Sr2CoN2 [I4/mmm] by r2SCAN -> mean Bader charge (Sr) 1.46 e, mean Bader charge (Co) 0.40 e, mean Bader charge (N) -1.66 e